DFT results

r2SCAN predicts that NbRu6Al5 (Immm) has a shear modulus of 117 GPa and a Young's modulus of 299 GPa.